Simulation summary

| formula | symmetry | system | method | remark | result |
|---|---|---|---|---|---|
| RuCuBi2O6 | R3 | - | DFT-PBEsol | not the ground state | theoretical bandgap 0.00 eV |
| TiTaWRu | P4mm | - | DFT-PBEsol | - | average DOS within approximately ±0.2 eV of the Fermi level 0.609 states/eV per atom; mean Fermi velocity ⟨v_F⟩ 4.531 10⁵ m/s; polycrystalline shear modulus in the Voigt-Reuss-Hill approximation 98.88 GPa; E_VRH 261.2 GPa; single-crystal elastic constant C11 380.3 GPa; single-crystal elastic constant C12 192.7 GPa |
| Y4NO3 | Pm-3m | - | DFT-PBEsol | - | V/N 13.6 A^3/atom |
| Zr2VCN | C2 | - | DFT (LDA) | - | V/N 12.7 A^3/atom |
| Ga4AsPSb2 | I-4 | - | HSE12 | - | theoretical bandgap 1.58 eV |
| CuMnAs | P4/nmm | -2% (001) biaxial strain | HSE12 | not the ground state; doubtful: it relaxed to a cell whose proportions differ from the given one's by over 8% | total magnetic moment per atom 1.63 μB/atom |
| CsVOBrCl3 | P1 | +1% (100) biaxial strain | DFT-PBEsol | doubtful | static dielectric constant κ 7.4 |
| Ba2Cu3Ag | Cm | - | SevenNet-0 (machine-learned potential) | - | ω_max(Γ) of the simulation cell 164.2 1/cm; ΔH_mix relative to BaAg2 (P6/mmm) and BaCu2 (P6/mmm) 16.56 meV/atom |
| HfZrTi2Ta4Ge4 | Amm2 | at a pressure of 16 GPa | r²SCAN+SOC | - | V/N 16.3 A^3/atom |
| Cu2MnSiS3Te | Cm | - | PET-OMat-S (machine-learned potential) | not the ground state | bulk modulus B_0 67 GPa |
| MgCdSi2P4 | I-4 | - | HISS | without LO-TO splitting | top zone-centre optical mode 509 1/cm |
| CsCuCdSe2 | Cmme | - | TPSS | - | theoretical bandgap 1.82 eV |